First-principles data

r2SCAN gives Al6Au5Y3 (space group #59) a mean Bader charge on yttrium atoms of 1.72 e, a mean Bader charge on gold atoms of -2.81 e and a mean Bader charge on aluminum atoms of 1.48 e. r2SCAN+SOC predicts that IrSc3O6 (space group #148) has a valence-band spin-splitting energy of 0.00 meV, a valence-band spin-splitting coefficient α of 0.00 eV Å, a spin splitting of the conduction band of 0.00 meV and a conduction-band spin-splitting coefficient α of 0.00 eV Å. r2SCAN+rVV10 predicts that NpY3K3Se8 (space group #166) has a conduction-band effective mass of 4.20 m_e. HSE06 gives C11H11N3O2S (space group #2) a computed energy gap of 4.2 eV.